When an O atom (bonded to Mo, and to Hf of the surface) of intact adsorbed MoO2Cl2 on HfO2(-111) (monoclinic, hydroxylated, 2.3 terminal OH + 2.3 bridging OH + 2.3 H2O per nm²) (coverage 0.76 × 10¹⁴ cm⁻²) is calculated with PBEsol ΔSCF on r2SCAN+rVV10 geometries (remark: its lab check passed, but had no case like this; a bond of the surface opens), the O 1s BE (vs. E_vac of the adsorbate-free surface, one-point calibration to experiment) is 535.77 eV and the XPS chemical shift of O 1s from the substrate component is 0.89 eV.